Calculated properties

Mg3ZnGe4O12 (space group C2) / LDA+U (remark: doubtful: it includes the strain energy of another functional's geometry) / ΔH_mix relative to MgGeO₃ (C2/c) and ZnGeO₃ (C2/c): -1.732 meV atom⁻¹
monoclinic MgZnGe₂O₆ (space group C2/c, No. 15) / DFT (r2SCAN) (remark: doubtful: it includes the strain energy of another functional's geometry) / ΔH_mix relative to MgGeO₃ (C2/c) and ZnGeO₃ (C2/c): -2.759 meV atom⁻¹